all-amorphous Al$_{2}$O$_{3}$-on-InGaZn$_{4}$O$_{7}$ stack, O atom (bonded to 1 Ga at 1.82 Å, 1 Zn at 1.87 Å and 1 In at 2.11 Å; 3.9 Å from the defect's centre; 4.3 Å into the amorphous InGaZn4O7 from the interface) at C on O's site with added H (charge -1; 1.6 Å into the amorphous InGaZn4O7 from the interface) in a stack by r²SCAN ΔSCF on HSE06 geometries (remark: atoms' shifts narrowly missed their lab check; one small model of the interface) → defect-induced shift in the O 1s binding energy of the same atom -0.26 eV
film of HfO$_{2}$ on SiO$_{2}$-covered Si(110), O atom (bonded to 3 Hf at 1.99 to 2.05 Å; 2.8 Å from the defect's centre; 1.5 Å into the amorphous HfO2 from the SiO2/HfO2 interface nearest the channel's upper face) at an O vacancy (charge 0; 0.9 Å into the amorphous HfO2 from the SiO2/HfO2 interface nearest the channel's upper face) in a stack by r²SCAN ΔSCF on HSE06 geometries (remark: atoms' shifts narrowly missed their lab check; one small model of the interface) → defect-induced shift in the O 1s binding energy of the same atom -0.08 eV